[r2SCAN] RbNa2Pu2O7 [Cmcm]: E_form = -2.53 eV per atom
[r2SCAN] Ca4 In2 Mg3 [P-3m1, no. 164]: E_form = -0.30 eV per atom
[r2SCAN] Ag1 La1 O4 Ti1 [P4/nmm, no. 129]: E_form = -2.81 eV per atom
[r2SCAN] Au1 Ca5 Pt4 [P4/mmm, no. 123]: E_form = -0.92 eV per atom
[r2SCAN] Ag2BiPuSe4 [P2/m]: E_form = -0.77 eV per atom
[r2SCAN] Ag2 Ba1 Mg4 Zn1 [R-3m, no. 166]: E_form = -0.11 eV per atom
[r2SCAN] Ag1 Au1 In4 [P4/mmm, no. 123]: E_form = -0.18 eV per atom
[r2SCAN] Zr2Ni2Sb [P4/mbm]: E_form = -0.60 eV per atom
[r2SCAN+rVV10] CH4N5Cl [Cc, no. 9]: E_form = -0.14 eV per atom
[r2SCAN] Li1 N1 Sr2 Te1 [P4/mmm, no. 123]: E_form = -1.17 eV per atom
[r2SCAN] Np1 O6 Pt1 Rb2 [I4/mmm, no. 139]: E_form = -1.99 eV per atom
[r2SCAN] Ba1 F1 O2 Sc1 [P4/mmm, no. 123]: E_form = -3.71 eV per atom
[r2SCAN+rVV10] ordered KI0.2Br0.8 [I4/mmm, no. 139]: E_form = -1.91 eV per atom
[r2SCAN+U] Fe1 In2 O8 Te1 [Cmmm, no. 65]: E_form = -1.49 eV per atom
[r2SCAN] Mn1 Nb3 Ru4 [Pmmm, no. 47]: E_form = -0.31 eV per atom
[r2SCAN] V4 Zn1 [I4/mmm, no. 139]: E_form = -0.02 eV per atom
[r2SCAN] MoCo4Ni15 [P4/mmm]: E_form = 0.02 eV per atom
[r2SCAN+rVV10] Br1 I3 U1 [Cmcm, no. 63]: E_form = -1.17 eV per atom [experiment: Br1 I3 U1 (phase not stated): formation enthalpy -589.6 kJ/mol, or -1.2222 eV/atom (single crystal, 298 K)]
[r2SCAN] In1 Nb12 Sn3 [Pmmm, no. 47]: E_form = -0.18 eV per atom
[r2SCAN+U] Mg1 O6 V1 Y2 [C2/m, no. 12]: E_form = -3.33 eV per atom
[r2SCAN+rVV10] Cs2UNpS4 [P2/m]: E_form = -1.85 eV per atom
[r2SCAN] La2Pd3ZnAl4 [P-4m2]: E_form = -0.78 eV per atom
[r2SCAN] Y3Pt8Zn [R3m]: E_form = -1.01 eV per atom
[r2SCAN] Ga3 In1 Mg3 [C2/m, no. 12]: E_form = -0.05 eV per atom
[r2SCAN] Ca1 Ga2 In1 [P4/mmm, no. 123]: E_form = -0.32 eV per atom
[r2SCAN] Ir1 Zn3 Zr6 [P2_1/m, no. 11]: E_form = -0.33 eV per atom
[r2SCAN] Ag1 Pd2 Te1 [Fm-3m, no. 225]: E_form = -0.17 eV per atom
[r2SCAN] Hf1 O1 Zr1 [P2_1/c, no. 14]: E_form = -1.94 eV per atom
[r2SCAN] In1 O8 Pa1 V2 [I-4, no. 82]: E_form = -2.76 eV per atom
[r2SCAN+rVV10] Ca6 Ru1 Te2 [P-62m, no. 189]: E_form = -0.74 eV per atom
[r2SCAN+U] Mn1 O8 S2 Tl1 [P-1, no. 2]: E_form = -1.64 eV per atom
[r2SCAN+rVV10] Br8 Ca1 Li2 Np1 [P-1, no. 2]: E_form = -1.80 eV per atom